First-principles data

Q: What does optB86b-vdW give for Ga3PAs2 in Pm?
A: The calculated band gap is 0.8 eV.

Q: What does r2SCAN give for As substituting for Ge (AsGe) (4-fold site) in ordered CaPd2Sn0.5Ge1.5 in P-4m2 (1 in 12)?
A: The substitution energy is -0.1 eV.

Q: What does PET-OMat-S (machine-learned potential) give for a (0 0 1) slab of PtCuZn3 in C2/c (4.3 Å film)?
A: The surface energy is 0.9 J/m².

Task: estimate the HISS result for the (10-10) surface of Sc3IrGa5 in P-62m (11.4 Å film).
Answer: density of states within about 0.2 eV of the Fermi level 0.294 states/eV per atom

Q: What does B3LYP give for a neutral Zn vacancy (site 3 of 3) in Cd3HgZn3S7 in R3m (42-atom cell) (remark: doubtful: the moment doesn't fit the electron count, so bands are partly filled on this k-mesh)?
A: The calculated widest gap near the Fermi level is 1.300 eV, the calculated gap between filled and empty levels is 0.000 eV, the net spin moment of the cell is 1 μB and the largest spin moment on one atom is 0.351 μB.

Q: What does r2SCAN give for Ta substituting for Zr (13-fold site) in Zr6CoIn2 in P-62m (1 in 18)?
A: The lattice constant a is 8.079 Å, the lattice constant c is 3.391 Å, the mean distance from the doped site to its 13 nearest neighbours is 3.180 Å and the change in volume per atom is -1.094 %.

Task: estimate the PBEsol result for B2NP in Pmn21.
Answer: shear modulus (Hill average) 204.4 GPa, Young's modulus (Hill average) 472.3 GPa, Poisson's ratio (Hill average) 0.155, Vickers hardness (empirical estimate) 30.87 GPa and longitudinal speed of sound in a polycrystal 12.44 km/s

Q: What does LDA+U give for Fe substituting for Mo (FeMo) in wolframite-type MgMoO4 (1 in 4)?
A: The net spin moment of the cell is 2.004 μB and the largest spin moment on one atom is 2.309 μB.